DFT results

## amorphous Ga-Zn oxide (Ga:Zn = 1:2), O atom (neighbours Zn at 1.86 Å (which has 2 O), Zn at 1.90 Å (4 O), Zn at 2.05 Å (4 O), Zn at 2.10 Å (4 O); 2.67 Å from the defect) at an O vacancy (charge 0; the missing O was bonded to 1 Ga and 3 Zn; nearest metals Zn at 1.4 Å, Ga at 1.7 Å, Zn at 2.5 Å, Zn at 2.7 Å and Zn at 2.8 Å)
r2SCAN ΔSCF results
remark: not checked against measurements; a learned potential made the glass
core-level O 1s binding-energy shift (relative to its element's mean in the defect-free film): -0.17 eV

## bare zinc-blende ZnS(110), O atom (bonded to H and C, and to Zn of the surface; donating an H bond to S) of intact adsorbed EtOH, adsorbed at a surface density of 0.82 × 10¹⁴ per cm²
PBEsol ΔSCF on r2SCAN+rVV10 geometries results
remark: not checked against measurements
core-level O 1s binding-energy shift (relative to O bonded to H and C in gaseous EtOH): -0.19 eV